First-principles data

cubic CoSi (cobalt monosilicide) (P213, no. 198), cobalt atoms randomly occupying silicon lattice sites, 3.1 per 100 lattice sites, or 6% of the Si sites, begun with parallel moments by PBEsol -> mean size of an atom's magnetic moment 0.11 μB, largest size of an atom's magnetic moment 1.69 μB